Formula, Space group, System, Theory, Remark, Result
monoclinic TiNb2HfC4, "C2/m, no. 12", (100)-plane biaxial strain: -1.5%, PBEsol, -, density of states within about 0.2 eV of the Fermi energy 0.319 states/eV per atom; E_strained − E_unstrained 9.594 meV per atom; mean in-plane stress (negative in compression) -9.256 GPa
rhombohedral SnGe4STe4, "R3m, no. 160", (11-20)-plane biaxial strain: -1.5%, PBE, doubtful, mh* (harmonic average over directions) 0.086 m₀
tetragonal Au2Ti, "I4/mmm, no. 139", -, PBEsol, -, density of states within about 0.2 eV of the Fermi energy 0.607 states/eV per atom; average band velocity magnitude at EF 2.050 10⁵ m/s; spin polarisation near the Fermi level 31.94 %; largest local spin magnetic moment μ_spin 0.227 Bohr magnetons; directionally averaged bare plasma frequency 2.273 eV; in-plane Drude plasma frequency 2.479 eV
hexagonal Y2MgC2, "P-6m2, no. 187", -, SCAN, doubtful: it includes the strain energy of another functional's geometry, formation energy from the elements 0.08 eV atom⁻¹
monoclinic HfSiC2, "Pm, no. 6", -, PET-OMat-S (machine-learned potential), -, lowest optical phonon frequency at Γ (imaginary shown as negative) 48.97 cm⁻¹
rhombohedral BiLiO3, "R-3, no. 148", -, r²SCAN, -, conduction-band effective mass 0.39 m₀
orthorhombic PdCoSi2, "Pmn2_1, no. 31", -, MACE-MPA-0 (machine-learned potential), -, compression modulus 172 GPa
TiWTaC3, C2/m, -, PBE, -, computed band gap 0.00 eV